DFT results

1. m = 4 monophosphate tungsten bronze W2O4(PO4): r2SCAN+U (remark: has imaginary modes) phonon ω_min (imaginary modes negative) -345 cm-1